Simulation summary

r2SCAN+rVV10 on r2SCAN geometries gives (100) cleavage through a layer of substitutional Hf on Mo sites in Mo (molybdenum) [Im-3m] (2.52 Hf per nm² or 1 per 4 primitive cells of the plane, neutral cell, cut between atomic planes 1.58 Å apart) (remark: not checked against measurements; r2SCAN probably overstates the clean faces' magnetism) a change in the work of rigid separation from the pure host value, per hafnium atom of -0.81 eV, a rigid-block cohesive strength estimated at the separation of maximum traction in r2SCAN of 42.7 GPa and a relative change in peak traction compared with the pure crystal, estimated at the r2SCAN peak opening of -4.3 %.